## CaCdSeS (space group P3m1)
AMSET without the carriers' screening of phonons (r2SCAN's bands fitted to HSE06's, with spin-orbit coupling) results
hole mobility at 900 K (AMSET): 3 cm²/(V s)
AMSET power factor S²σ at optimal hole doping at 900 K: 5.9 μW/(cm K²)
S (AMSET, p = 10¹⁹ cm⁻³, T = 900 K): 500 μV K⁻¹
dimensionless figure of merit at 900 K, optimized over hole concentration, for an assumed phonon thermal conductivity: 0.41
AMSET-calculated p-type mobility at 900 K along the axis with the second-highest mobility: 1 cm²/(V s)
1/τ_POP (holes, pure crystal, 900 K): 546.0 per ps

## AgZn3GaS5 (space group P1)
AMSET without the carriers' screening of phonons (r2SCAN's bands fitted to HSE06's, with spin-orbit coupling) results
hole mobility at 900 K (AMSET): 2 cm²/(V s)
AMSET power factor S²σ at optimal hole doping at 900 K: 4.8 μW/(cm K²)
S (AMSET, p = 10¹⁹ cm⁻³, T = 900 K): 530 μV K⁻¹
dimensionless figure of merit at 900 K, optimized over hole concentration, for an assumed phonon thermal conductivity: 0.38
AMSET-calculated p-type mobility at 900 K along the axis with the second-highest mobility: 2 cm²/(V s)
1/τ_POP (holes, pure crystal, 900 K): 383.9 per ps

## rocksaline MgMoN₂
AMSET without the carriers' screening of phonons (r2SCAN's bands fitted to HSE06's, with spin-orbit coupling) results
hole mobility at 900 K (AMSET): 55 cm²/(V s)
AMSET power factor S²σ at optimal hole doping at 900 K: 15.6 μW/(cm K²)
S (AMSET, p = 10¹⁹ cm⁻³, T = 900 K): 333 μV K⁻¹
dimensionless figure of merit at 900 K, optimized over hole concentration, for an assumed phonon thermal conductivity: 0.84
AMSET-calculated p-type mobility at 900 K along the axis with the second-highest mobility: 71 cm²/(V s)
1/τ_POP (holes, pure crystal, 900 K): 68.8 per ps

## chalcopyrite MgSnAs₂
AMSET without the carriers' screening of phonons (r2SCAN's bands fitted to HSE06's, with spin-orbit coupling) results
hole mobility at 900 K (AMSET): 26 cm²/(V s)
AMSET power factor S²σ at optimal hole doping at 900 K: 29.9 μW/(cm K²)
S (AMSET, p = 10¹⁹ cm⁻³, T = 900 K): 456 μV K⁻¹
dimensionless figure of merit at 900 K, optimized over hole concentration, for an assumed phonon thermal conductivity: 1.26
AMSET-calculated p-type mobility at 900 K along the axis with the second-highest mobility: 25 cm²/(V s)
1/τ_POP (holes, pure crystal, 900 K): 90.1 per ps

## tetragonal barium tungstate
AMSET without the carriers' screening of phonons (r2SCAN's bands fitted to HSE06's, with spin-orbit coupling) results
hole mobility at 900 K (AMSET): 0.0 cm²/(V s)
AMSET power factor S²σ at optimal hole doping at 900 K: 1.2 μW/(cm K²)
S (AMSET, p = 10¹⁹ cm⁻³, T = 900 K): 663 μV K⁻¹
dimensionless figure of merit at 900 K, optimized over hole concentration, for an assumed phonon thermal conductivity: 0.10
AMSET-calculated p-type mobility at 900 K along the axis with the second-highest mobility: 0.0 cm²/(V s)
1/τ_POP (holes, pure crystal, 900 K): 1584.6 per ps

## tetragonal Zn₃BeTe₄ (space group I4̄2m, No. 121), temperature: 900, bands: hse06, carriers: holes, doping: 19
AMSET without the carriers' screening of phonons (r2SCAN's bands fitted to HSE06's, with spin-orbit coupling) results
hole mobility at 900 K (AMSET): 28 cm²/(V s)
AMSET-calculated p-type mobility at 900 K along the axis with the second-highest mobility: 27 cm²/(V s)
relative contribution of polar optical phonons to hole scattering in the pure crystal at 900 K: 92 %
1/τ_POP (holes, pure crystal, 900 K): 113.2 per ps
μh (p = 10¹⁹ cm⁻³, 900 K, AMSET): 24 cm²/(V s)
hole conductivity σp from AMSET (10¹⁹ holes/cm³, 900 K): 38 S/cm

## tetragonal CuZn₂GaTe₄ (space group I4̄2m, No. 121), temperature: 900, carriers: holes, doping: 19
AMSET, without screening, in r2SCAN with spin-orbit coupling results
hole mobility at 900 K (AMSET): 29 cm²/(V s)
S (AMSET, p = 10¹⁹ cm⁻³, T = 900 K): 425 μV K⁻¹
AMSET power factor S²σ at optimal hole doping at 900 K: 21.7 μW/(cm K²)

## BaTeS3 (space group Pnma)
AMSET without the carriers' screening of phonons (r2SCAN's bands fitted to HSE06's, with spin-orbit coupling) results
hole mobility at 900 K (AMSET): 1 cm²/(V s)
AMSET power factor S²σ at optimal hole doping at 900 K: 3.8 μW/(cm K²)
S (AMSET, p = 10¹⁹ cm⁻³, T = 900 K): 560 μV K⁻¹
dimensionless figure of merit at 900 K, optimized over hole concentration, for an assumed phonon thermal conductivity: 0.30
AMSET-calculated p-type mobility at 900 K along the axis with the second-highest mobility: 1 cm²/(V s)
1/τ_POP (holes, pure crystal, 900 K): 885.4 per ps

## rock-salt BaTe (space group Fm-3m)
AMSET without the carriers' screening of phonons (r2SCAN's bands fitted to HSE06's, with spin-orbit coupling) results
hole mobility at 900 K (AMSET): 5 cm²/(V s)
AMSET power factor S²σ at optimal hole doping at 900 K: 7.0 μW/(cm K²)
S (AMSET, p = 10¹⁹ cm⁻³, T = 900 K): 444 μV K⁻¹
dimensionless figure of merit at 900 K, optimized over hole concentration, for an assumed phonon thermal conductivity: 0.43
AMSET-calculated p-type mobility at 900 K along the axis with the second-highest mobility: 5 cm²/(V s)
1/τ_POP (holes, pure crystal, 900 K): 497.2 per ps

## La3BiS6 (space group P21/m), temperature: 900, bands: hse06, carriers: holes, doping: 19
AMSET without the carriers' screening of phonons (r2SCAN's bands fitted to HSE06's, with spin-orbit coupling) results
hole mobility at 900 K (AMSET): 1 cm²/(V s)
AMSET-calculated p-type mobility at 900 K along the axis with the second-highest mobility: 2 cm²/(V s)
relative contribution of polar optical phonons to hole scattering in the pure crystal at 900 K: 97 %
1/τ_POP (holes, pure crystal, 900 K): 723.8 per ps
μh (p = 10¹⁹ cm⁻³, 900 K, AMSET): 1 cm²/(V s)
hole conductivity σp from AMSET (10¹⁹ holes/cm³, 900 K): 2 S/cm

## tetragonal Bi₂OSe₂ (space group P4/nmm, No. 129), temperature: 900, bands: hse06, carriers: holes, doping: 19
AMSET without the carriers' screening of phonons (r2SCAN's bands fitted to HSE06's, with spin-orbit coupling) results
hole mobility at 900 K (AMSET): 34 cm²/(V s)
AMSET-calculated p-type mobility at 900 K along the axis with the second-highest mobility: 51 cm²/(V s)
relative contribution of polar optical phonons to hole scattering in the pure crystal at 900 K: 93 %
1/τ_POP (holes, pure crystal, 900 K): 193.7 per ps
μh (p = 10¹⁹ cm⁻³, 900 K, AMSET): 33 cm²/(V s)
hole conductivity σp from AMSET (10¹⁹ holes/cm³, 900 K): 105 S/cm

## trigonal magnesium antimonide (space group P3̄m1, No. 164), temperature: 900, bands: hse06, carriers: holes, doping: 19
AMSET without the carriers' screening of phonons (r2SCAN's bands fitted to HSE06's, with spin-orbit coupling) results
hole mobility at 900 K (AMSET): 20 cm²/(V s)
AMSET-calculated p-type mobility at 900 K along the axis with the second-highest mobility: 8 cm²/(V s)
relative contribution of polar optical phonons to hole scattering in the pure crystal at 900 K: 95 %
1/τ_POP (holes, pure crystal, 900 K): 210.0 per ps
μh (p = 10¹⁹ cm⁻³, 900 K, AMSET): 19 cm²/(V s)
hole conductivity σp from AMSET (10¹⁹ holes/cm³, 900 K): 37 S/cm

## monoclinic bismuth diselenide (space group C2/m, No. 12)
AMSET without the carriers' screening of phonons (r2SCAN's bands fitted to HSE06's, with spin-orbit coupling) results
hole mobility at 900 K (AMSET): 17 cm²/(V s)
AMSET power factor S²σ at optimal hole doping at 900 K: 15.9 μW/(cm K²)
S (AMSET, p = 10¹⁹ cm⁻³, T = 900 K): 413 μV K⁻¹
dimensionless figure of merit at 900 K, optimized over hole concentration, for an assumed phonon thermal conductivity: 0.87
AMSET-calculated p-type mobility at 900 K along the axis with the second-highest mobility: 25 cm²/(V s)
1/τ_POP (holes, pure crystal, 900 K): 216.0 per ps

## orthorhombic SrGa₄Se₇ (space group Pmn2₁, No. 31)
AMSET without the carriers' screening of phonons (r2SCAN's bands fitted to HSE06's, with spin-orbit coupling) results
hole mobility at 900 K (AMSET): 1 cm²/(V s)
AMSET power factor S²σ at optimal hole doping at 900 K: 2.2 μW/(cm K²)
S (AMSET, p = 10¹⁹ cm⁻³, T = 900 K): 516 μV K⁻¹
dimensionless figure of merit at 900 K, optimized over hole concentration, for an assumed phonon thermal conductivity: 0.18
AMSET-calculated p-type mobility at 900 K along the axis with the second-highest mobility: 1 cm²/(V s)
1/τ_POP (holes, pure crystal, 900 K): 776.0 per ps

## wurtzite cadmium sulfide (space group P6₃mc, No. 186), temperature: 900, bands: hse06, carriers: holes, doping: 19
AMSET without the carriers' screening of phonons (r2SCAN's bands fitted to HSE06's, with spin-orbit coupling) results
hole mobility at 900 K (AMSET): 4 cm²/(V s)
AMSET-calculated p-type mobility at 900 K along the axis with the second-highest mobility: 4 cm²/(V s)
relative contribution of polar optical phonons to hole scattering in the pure crystal at 900 K: 94 %
1/τ_POP (holes, pure crystal, 900 K): 371.5 per ps
μh (p = 10¹⁹ cm⁻³, 900 K, AMSET): 3 cm²/(V s)
hole conductivity σp from AMSET (10¹⁹ holes/cm³, 900 K): 6 S/cm

## monoclinic GeSeS (space group P2₁/c, No. 14)
AMSET without the carriers' screening of phonons (r2SCAN's bands fitted to HSE06's, with spin-orbit coupling) results
hole mobility at 900 K (AMSET): 2 cm²/(V s)
S (AMSET, p = 10¹⁹ cm⁻³, T = 900 K): 547 μV K⁻¹
AMSET-calculated p-type mobility at 900 K along the axis with the second-highest mobility: 3 cm²/(V s)
1/τ_POP (holes, pure crystal, 900 K): 319.6 per ps
relative contribution of polar optical phonons to hole scattering in the pure crystal at 900 K: 84 %
hole conductivity σp from AMSET (10¹⁹ holes/cm³, 900 K): 3 S/cm

## triclinic Cu₂InAlSeS₃ (space group P1, No. 1)
AMSET without the carriers' screening of phonons (r2SCAN's bands fitted to HSE06's, with spin-orbit coupling) results
hole mobility at 900 K (AMSET): 6 cm²/(V s)
AMSET power factor S²σ at optimal hole doping at 900 K: 20.3 μW/(cm K²)
S (AMSET, p = 10¹⁹ cm⁻³, T = 900 K): 570 μV K⁻¹
dimensionless figure of merit at 900 K, optimized over hole concentration, for an assumed phonon thermal conductivity: 1.09
AMSET-calculated p-type mobility at 900 K along the axis with the second-highest mobility: 5 cm²/(V s)
1/τ_POP (holes, pure crystal, 900 K): 221.3 per ps

## niningerite (magnesium sulfide)
AMSET without the carriers' screening of phonons (r2SCAN's bands fitted to HSE06's, with spin-orbit coupling) results
hole mobility at 900 K (AMSET): 2 cm²/(V s)
AMSET power factor S²σ at optimal hole doping at 900 K: 13.8 μW/(cm K²)
S (AMSET, p = 10¹⁹ cm⁻³, T = 900 K): 576 μV K⁻¹
dimensionless figure of merit at 900 K, optimized over hole concentration, for an assumed phonon thermal conductivity: 0.78
AMSET-calculated p-type mobility at 900 K along the axis with the second-highest mobility: 2 cm²/(V s)
1/τ_POP (holes, pure crystal, 900 K): 618.2 per ps